K₄OCl₂ (space group I4/mmm, tetragonal) / r2SCAN / formation enthalpy: -1.8 eV/atom
Ti₂CdB₂ (space group P6₃/mmc, hexagonal) / r2SCAN / formation enthalpy: -0.7 eV/atom
CdMnSe2 (space group I-42d) / r2SCAN+rVV10 / magnetic moment: 0.0 Bohr magnetons per atom
NaFe₁₁O₁₆ (space group P1, triclinic) / r2SCAN+U / average volume per atom: 11 Å3/atom